Computed values

bare Cu(111) surface, surface Cu atom (bonded to 9 Cu, and to Cl of the adsorbate; 0.1 Å above the adsorbate-free surface's top heavy atom; one of 4 alike) beside reacted Si2Cl6 (split into Cl5Si2 (on Cu) and Cl (on Cu)), coverage 1.14 per nm² / r²SCAN on r²SCAN+rVV10 geometries (remark: other products may be lower) / ground-state Bader charge of Cu: 0.07 e / Bader charge on Cu in the core-hole state, including the charge of the hole: 0.56 e